Simulation summary

Within DFT (PBEsol), BaPbHf₂O₆ in P4/mmm is found to have an elastic constant C33 of 345.2 GPa, an elastic constant C44 of 77.45 GPa, a Poisson's ratio (Hill average) of 0.267, a longitudinal speed of sound in a polycrystal of 5.668 km/s, a transverse speed of sound in a polycrystal of 3.198 km/s and an elastic Debye temperature of 437.6 K.